Simulation summary

binary-encounter-Bethe (BEB) theory on Hartree-Fock orbitals with an ωB97M-V threshold predicts that gaseous PMe2(NEt2) (name: (diethylamino)dimethylphosphine) (remark: not checked against measurements) has a Maxwell-averaged electron ionisation rate coefficient ⟨σv⟩ at Te = 2 eV of 8.2e-16 m³/s, a Maxwell-averaged electron ionisation rate coefficient ⟨σv⟩ at Te = 3 eV of 5.3e-15 m³/s, a Maxwell-averaged electron ionisation rate coefficient ⟨σv⟩ at Te = 5 eV of 3.1e-14 m³/s and a Maxwell-averaged electron ionisation rate coefficient ⟨σv⟩ at Te = 10 eV of 1.5e-13 m³/s.

binary-encounter-Bethe (BEB) theory on Hartree-Fock orbitals with an ωB97M-V threshold gives gaseous Cu(CO)2 (name: dicarbonylcopper) (remark: not checked against measurements; Hartree-Fock's electronic state may differ from DFT's) a Maxwell-averaged electron ionisation rate coefficient ⟨σv⟩ at Te = 2 eV of 9.4e-16 m³/s, a Maxwell-averaged electron ionisation rate coefficient ⟨σv⟩ at Te = 3 eV of 3.6e-15 m³/s, a Maxwell-averaged electron ionisation rate coefficient ⟨σv⟩ at Te = 5 eV of 1.4e-14 m³/s and a Maxwell-averaged electron ionisation rate coefficient ⟨σv⟩ at Te = 10 eV of 5.4e-14 m³/s.

binary-encounter-Bethe (BEB) theory on Hartree-Fock orbitals with an ωB97M-V threshold gives gaseous PHBr2 (name: dibromophosphine) (remark: not checked against measurements) a Maxwell-averaged electron ionisation rate coefficient ⟨σv⟩ at Te = 2 eV of 3.5e-16 m³/s, a Maxwell-averaged electron ionisation rate coefficient ⟨σv⟩ at Te = 3 eV of 2.9e-15 m³/s, a Maxwell-averaged electron ionisation rate coefficient ⟨σv⟩ at Te = 5 eV of 1.9e-14 m³/s and a Maxwell-averaged electron ionisation rate coefficient ⟨σv⟩ at Te = 10 eV of 9.1e-14 m³/s.

binary-encounter-Bethe (BEB) theory on Hartree-Fock orbitals with an ωB97M-V threshold gives gaseous GeCl4(NHMe2) (name: tetrachloro(dimethylamine)germanium) (remark: not checked against measurements) a Maxwell-averaged electron ionisation rate coefficient ⟨σv⟩ at Te = 2 eV of 3.7e-16 m³/s, a Maxwell-averaged electron ionisation rate coefficient ⟨σv⟩ at Te = 3 eV of 3.6e-15 m³/s, a Maxwell-averaged electron ionisation rate coefficient ⟨σv⟩ at Te = 5 eV of 2.7e-14 m³/s and a Maxwell-averaged electron ionisation rate coefficient ⟨σv⟩ at Te = 10 eV of 1.5e-13 m³/s.